At the Boltzmann equation in r²SCAN level, Sc2GeS (#166) (remark: without scattering by electrons; metallic, and in good metals electrons carry most of the heat; the lattice part leaves out scattering by electrons, so may be too high) shows a Wiedemann–Franz estimate of the electron thermal conductivity in r2SCAN at 300 K of 28.00 W/(m·K), a lattice thermal conductivity anisotropy ratio κ_max/κ_min at 300 K (BTE, r2SCAN) of 1.02, a κ_lat along the lowest-conductivity axis (T = 300 K, BTE, r²SCAN) of 13.50 W/(m·K) and a Tr(κ_L)/3 (r2SCAN, T = 300 K) of 13.67 W/(m·K).
According to PBEsol+DMFT at 600 K with no U on the anions, paramagnetic, from the conductivity under 0.5 eV, Ti4N5 (#87) (double counting: following, bands: pbesol, kelvin: 600, wavelength: 5000) has a DMFT plasma frequency from the optical conductivity below 0.5 eV of 3.50 eV.
According to r2SCAN, Li2ZrWO6 (#146) (remark: without LO-TO splitting) has a highest-frequency Γ mode without LO–TO splitting of 895 cm^-1.
At the r2SCAN level, the (100) surface of SnVO4 (I41md) shows an E_surf of 0.7 J m⁻².
At the r2SCAN level, BaZn3Al2 (P6/mmm) shows a volume per atom of 20 Å³/atom.
At the Boltzmann equation in r²SCAN level, ZnAl2GeN4 (#31) (temperature: 300) shows an average κ_L at 300 K (BTE, r2SCAN) of 70.17 W/(m·K), a κ_lat along the lowest-conductivity axis (T = 300 K, BTE, r²SCAN) of 63.19 W/(m·K), a lattice thermal conductivity anisotropy ratio κ_max/κ_min at 300 K (BTE, r2SCAN) of 1.17, a r2SCAN BTE mode-averaged phonon linewidth normalized by frequency at 300 K of 0.44 % and a fraction of the phonon thermal conductivity carried by interband tunneling at 300 K (r2SCAN BTE) of 0.21 %.
At the r²SCAN+rVV10 level, Y3Bi2Te (#164) shows a ΔE_f of -1.3 eV atom⁻¹.
At the r²SCAN+rVV10 level, ordered Hg0.25Zn0.75Te (#31) shows a volume per atom of 30 Å³/atom.